{"compound": "HfVB4", "space_group": "Pmma, No. 51", "system": "2/2 SL", "method": "DFT (PBEsol)", "compression modulus [GPa]": 271}
{"compound": "Sr2Sc2O5", "space_group": "C2/m, No. 12", "method": "DFT (PBEsol)", "compression modulus [GPa]": 131}
{"compound": "K3InCl6", "space_group": "R-3, No. 148", "method": "Hartree-Fock", "compression modulus [GPa]": 15}
{"compound": "WPd6Zn", "space_group": "P4/mmm, No. 123", "method": "DFT (PBEsol)", "compression modulus [GPa]": 212}
{"compound": "SrPt2ZnIn", "space_group": "I-4m2", "method": "DFT (PBEsol)", "compression modulus [GPa]": 96}
{"compound": "SrCuAsF", "space_group": "P4/nmm, No. 129", "method": "HSEsol", "compression modulus [GPa]": 69}
{"compound": "Cd8SeTe7", "space_group": "P-42m, No. 111", "method": "DFT (PBEsol)", "compression modulus [GPa]": 43}
{"compound": "Ti3NbAl4", "space_group": "Pm, No. 6", "method": "HSE06 hybrid DFT", "compression modulus [GPa]": 134}
{"compound": "Hg3Mn3Se4Te2", "space_group": "P3m1", "method": "MACE-MPA-0 (machine-learned potential)", "remark": "not the ground state", "compression modulus [GPa]": 39}
{"compound": "RuCuAl4", "space_group": "P4/mcc, No. 124", "method": "DFT (PBEsol)", "compression modulus [GPa]": 91}
{"compound": "Nb2V4N3", "space_group": "C2", "method": "PET-OMat-S (machine-learned potential)", "compression modulus [GPa]": 247}
{"compound": "La2AuCu", "space_group": "Fm-3m", "method": "MACE-MPA-0 (machine-learned potential)", "compression modulus [GPa]": 56}
{"compound": "Y2S2Se", "space_group": "Immm", "method": "DFT (PBEsol)", "compression modulus [GPa]": 54}
{"compound": "Hf2Ru3Ni", "space_group": "R-3m, No. 166", "method": "PET-OMat-S (machine-learned potential)", "compression modulus [GPa]": 208}
{"compound": "Cd5S3Te2", "space_group": "C2, No. 5", "method": "PET-OMAD-S (machine-learned potential)", "compression modulus [GPa]": 51}
{"compound": "Ba2HfS2Se2", "space_group": "I4/mmm, No. 139", "method": "DFT (PBEsol)", "compression modulus [GPa]": 59}
{"compound": "CaTiIr", "space_group": "P4/nmm, No. 129", "method": "DFT (PBEsol)", "compression modulus [GPa]": 73}
{"compound": "TiMo3S6Te2", "space_group": "P3m1, No. 156", "method": "rVV10", "compression modulus [GPa]": 52}
{"compound": "In3YSb2Te6", "space_group": "Cm, No. 8", "method": "r2SCAN meta-GGA", "compression modulus [GPa]": 20}
{"compound": "IrNiPb4", "space_group": "P4/mmm, No. 123", "method": "HSE06 hybrid DFT", "compression modulus [GPa]": 81}
{"compound": "Ni5PtCu4Ga2", "space_group": "C2/m, No. 12", "method": "DFT (PBEsol)", "compression modulus [GPa]": 197}
{"compound": "Mg3Y2Mn", "space_group": "P4/mmm", "method": "MACE-MPA-0 (machine-learned potential)", "compression modulus [GPa]": 39}
{"compound": "Bi4Te3S3", "space_group": "Pmn21, No. 31", "method": "rVV10", "compression modulus [GPa]": 23}
{"compound": "Pb3MgSe2Te2", "space_group": "R3m, No. 160", "method": "PET-MAD-S 1.6 (machine-learned potential)", "compression modulus [GPa]": 43}
{"compound": "CuInSn", "space_group": "P4/nmm, No. 129", "method": "DFT (PBEsol)", "compression modulus [GPa]": 71}
{"compound": "Hf2TiS3Se3", "space_group": "P3m1, No. 156", "method": "r2SCAN+rVV10", "compression modulus [GPa]": 37}
{"compound": "Ti6ZrMoC4", "space_group": "R3m, No. 160", "method": "SevenNet-l3i5 (machine-learned potential)", "compression modulus [GPa]": 130}
{"compound": "LaSeCl", "space_group": "Pmmn, No. 59", "method": "DFT-LDA", "remark": "doubtful: the cell is unstable against strain in DFT", "compression modulus [GPa]": 55}
{"compound": "Ag2Cu2TiS4", "space_group": "I-42m, No. 121", "method": "HISS", "compression modulus [GPa]": 57}
{"compound": "Ag3SbO4", "space_group": "R3c, No. 161", "method": "MACE-MPA-0 (machine-learned potential)", "remark": "doubtful", "compression modulus [GPa]": 72}
{"compound": "Hg4CdS5", "space_group": "R3m, No. 160", "method": "DFT (PBEsol)", "compression modulus [GPa]": 61}
{"compound": "Cu3In", "space_group": "Pm-3m", "method": "PET-OMAD-S (machine-learned potential)", "compression modulus [GPa]": 116}